Simulation summary

According to r²SCAN, BaCu2Sn (space group P6_3/mmc, no. 194) has a plasma frequency of 3.96 eV, a rms Fermi velocity of 6.46 ×10⁵ m/s, a resistivity times mean free path of 22.1 ×10⁻¹⁶ Ω m², a lowest plasma frequency of 2.59 eV, a highest plasma frequency of 4.50 eV and a resistivity times mean free path along best axis of 18.5 ×10⁻¹⁶ Ω m².